DFT results

r²SCAN+rVV10 run on clean Cu(111) surface, reaction [C4H10O3P]* + HfI4 → I* + [C4H10O3P]HfI3* at a full inhibitor layer of butylphosphonic acid (bound by BuPO3H2 → PC4H10O3* + ½ H2; 5.4 per nm²), less one molecule per cell,, 1.48 nm² of surface per supercell (remark: not checked against measurements; the reference layer relaxed to a lower form) finished: reaction energy (from the separated reactants to the adsorbed products) = -0.58 eV
transition-state theory on optB88-vdW//r²SCAN+rVV10 run on amorphous InGaZnO₄ with 6.9×10¹⁴ OH/cm², reaction O-H* + MoOCl4 → O-MoOCl3* + HCl, surface cell area 1.16 nm², p = 10 Pa (remark: r2SCAN+rVV10 missed its lab check on sticking probabilities; a higher saddle may lie on the way; an unconfirmed saddle; from a constrained structure, not a true saddle; one patch of a glass that a learned potential made; the slab has a lower form; with estimated vibrations) finished: log10 of the reaction probability per collision (250 °C) = 0.0
ωB97M-V//r²SCAN+rVV10 run on F/NH-terminated amorphous Si₃N₄ (4.3 F nm⁻², 4.3 NH nm⁻²), reaction Ru(EtCp)2 → Ru(EtCp)* + EtCp* (opening one of the surface's Si-N bonds; Ru(EtCp)2 = bis(ethylcyclopentadienyl)ruthenium), 1.16 nm² of surface per supercell (remark: not checked against measurements; its edge-sharing tetrahedra may be unusually reactive; one patch of a glass that a learned potential made; the slab has a lower form) finished: reaction energy (from the separated reactants to the adsorbed products) = 1.93 eV
rev-vdW-DF2//r²SCAN+rVV10 run on clean W(110) surface, reaction AlMe2(OiPr) → AlMe(OiPr)* + Me* (AlMe2(OiPr) = isopropoxodimethylaluminium) at a full inhibitor layer of butanethiol (bound by BuSH → C4H9S* + ½ H2; 6.1 per nm²), less one molecule per cell,, 1.48 nm² of surface per supercell (remark: not checked against measurements; from a constrained structure, not a true saddle; the inhibitors move aside, over an unknown barrier; the reference layer relaxed to a lower form; the top may be a constrained point on the way into the layer) finished: transition-state energy (relative to the separated reactants) = 0.38 eV, shift of the transition-state energy by the inhibitor (inhibited less uninhibited surface, each at its best site) = 2.94 eV
transition-state theory on r²SCAN+rVV10 run on clean Ru(0001) surface, tricarbonyl(trimethylenemethane)ruthenium adsorbed on a full inhibitor layer of phenylphosphonic acid (bound by PhPO3H2 → PC6H6O3* + ½ H2; 1.9 per nm²), less one molecule per cell,, 1.57 nm² of surface per supercell (remark: not checked against measurements; with estimated vibrations) finished: Arrhenius activation energy of molecular desorption (250 °C) = 3.97 eV, log10 of the prefactor of molecular desorption in s⁻¹ (250 °C) = 18.2, log10 of the rate constant of molecular desorption in s⁻¹ (150 °C) = -29.1, log10 of the rate constant of molecular desorption in s⁻¹ (250 °C) = -20.0, log10 of the rate constant of molecular desorption in s⁻¹ (350 °C) = -13.9
transition-state theory on optB88-vdW//r²SCAN+rVV10 run on amorphous HfO₂ with 6.7×10¹⁴ OH/cm², reaction C6H4N3* + H* → benzotriazole at a full inhibitor layer of benzotriazole (bound by benzotriazole + OH* → C6H4N3* + H2O; 4.2 per nm²), 1.19 nm² of surface per supercell (remark: r2SCAN+rVV10 missed its lab check on layers' densities and losses; one patch of a glass that a learned potential made) finished: Arrhenius activation energy of the forward reaction (250 °C) = 0.27 eV, log10 of the rate constant of the forward reaction in s⁻¹ (250 °C) = 9.8, log10 of the reverse rate constant in s⁻¹ (250 °C) = 11.4, Arrhenius activation energy of desorption of the gaseous product (250 °C) = 1.27 eV, log10 of the rate constant of desorption of the gaseous product in s⁻¹ (250 °C) = 5.2
optB88-vdW//r²SCAN+rVV10 run on amorphous SiO₂ with 4.1×10¹⁴ OH/cm², reaction O-H* + NiCp2 → O-Ni(C5H5)* + CpH (NiCp2 = bis(cyclopentadienyl)nickel), 1.45 nm² of surface per supercell (remark: not checked against measurements; one patch of a glass that a learned potential made; the reference surface relaxed to a lower form; the slab has a lower form) finished: reaction energy (from the separated reactants to the separated products) = 0.20 eV, reaction energy (from the separated reactants to the separated products, with the surface annealed) = -0.03 eV
transition-state theory on rev-vdW-DF2//r²SCAN+rVV10 run on wurtzite-structure (B4) CoO(0001) with 5.7 bridging OH per nm², standing in for the native oxide of cobalt, reaction RuCpEt(CO)2 → Ru(C5H5)Et(CO)* + CO (RuCpEt(CO)2 = dicarbonyl(cyclopentadienyl)(ethyl)ruthenium), surface cell area 1.40 nm², p = 10 Pa (remark: this method missed its lab check on sticking probabilities; a higher saddle may lie on the way; this method nearly closes the oxide's gap; with estimated vibrations) finished: log10 of the rate constant of the reaction from the adsorbed state in s⁻¹ (250 °C) = -2.5
rev-vdW-DF2//r²SCAN+rVV10 run on distorted bare cubic TaN(100) surface, reaction SiMe3(NMe2) → SiMe3* + NMe2* (SiMe3(NMe2) = (dimethylamino)trimethylsilane), 1.54 nm² of surface per supercell (remark: not checked against measurements; a structure isn't fully relaxed; its electronic state is in doubt; the ideal slab's distortion is peculiar to this cell) finished: reaction energy (from the separated reactants to the adsorbed products) = -1.13 eV
r²SCAN+rVV10 run on Cl-terminated Si(100)-(2×1), one Cl per surface dimer atom, reaction MoCl5 → MoCl4* + Cl* (opening one of the surface's Si-Si bonds), 1.18 nm² of surface per supercell (remark: this method missed its lab check on barriers; a spin crossing wasn't calculated) finished: activation barrier (from the adsorbed state) = 1.65 eV, transition-state energy (relative to the separated reactants) = 1.25 eV
rev-vdW-DF2//r²SCAN+rVV10 run on Si₀.₅Ge₀.₅(100) terminated with OH on the Si atom and H on the Ge atom of every dimer, on alternate sides of the row, inhibitor layer of (dimethylamino)trimethylsilane (bound by SiMe3(NMe2) + H* → SiC3H9* + C2H7N), 1.22 nm² of surface per supercell (remark: r2SCAN+rVV10 missed its lab check on layers' densities and losses) finished: reaction energy per added molecule (from 0 to 0.8 per nm²) = -0.98 eV
optB88-vdW//r²SCAN+rVV10 run on clean Co(0001) surface, HfCl4 adsorbed on a full inhibitor layer of butylphosphonic acid (bound by BuPO3H2 → PC4H10O3* + ½ H2; 5.4 per nm²), less one molecule per cell,, 1.47 nm² of surface per supercell (remark: not checked against measurements) finished: molecular adsorption energy (negative if bound) = -0.73 eV